| Formula | Symmetry | System | Functional | Remark | Result |
|---|---|---|---|---|---|
| MgTi2TaO6 | R3 | -0.8% biaxial strain in the (0001) plane | r2SCAN meta-GGA | - | energy relative to the unstrained cell 1.322 meV/atom; mean in-plane stress, positive in tension -2.369 GPa |
| molybdenum diselenide (MoSe2) | P-6m2, No. 187 | under 4 GPa pressure | GFN1-xTB (tight binding) | doubtful: it relaxed to a cell whose proportions differ from the given one's by over 8% | volume 19.3 Å³ per atom |
| CuRuBr6 | C2/m, No. 12 | - | r2SCAN+rVV10 | - | volume 26.5 Å³ per atom |
| Sr2MgO2I2 | C2/m, No. 12 | +2% (001) biaxial strain | DD-r2SCANH | doubtful: the step to a band edge, which was taken from another method's bands, may not hold here | calculated band gap 5.55 eV |
| Nb6AlGaC2 | Amm2, No. 38 | +3% (010) biaxial strain | r2SCAN meta-GGA | doubtful: the average over energy may be far from the value at the Fermi level itself, and can even change the other way | density of states within about 0.2 eV of the Fermi level 0.407 states/eV per atom |
| Sc6CrIr5 | Immm, No. 71 | - | PET-OMat-S (machine-learned potential) | - | lowest optical phonon at the zone centre (negative if imaginary) 85.34 cm⁻¹ |
| InTlCl6 | R-3 | - | SOGGA11 | - | mean electron mass 0.69 electron masses |
| MgSnPSb | I2_12_12_1, No. 24 | - | GGA-PBEsol | - | calculated smallest direct gap 0.412 eV |
| Mg2NF | Fd-3m, No. 227 | - | r2SCAN meta-GGA | - | energy of formation -1.96 eV per atom |
| hcp cadmium | - | under 4.5 GPa pressure | PET-OMAD-S (machine-learned potential) | - | lowest optical phonon at the zone centre (negative if imaginary) 43.43 cm⁻¹ |
| La3Mn2N3P2 | I4/mmm, No. 139 | - | MACE-MPA-0 (machine-learned potential) | - | shear modulus (Hill average) 77.01 GPa; Young's modulus (Hill average) 197.6 GPa; elastic constant C11 236.4 GPa; elastic constant C12 111.4 GPa; elastic constant C13 96.77 GPa; elastic constant C33 284.6 GPa |
| Zn4SiGe3O12 | Cm, No. 8 | +1% (010) biaxial strain | GGA-PBEsol | - | volume 13.4 Å³ per atom |